First-principles data

Cs₂Al₂O(AsO₄)₂ in P1̄, No. 2; hybrid DFT (HSE06); calculated bandgap energy: 5.91 eV
K₃P in P3̄c1, No. 165; HSEsol; magnetic moment: 0.00 μ_B/atom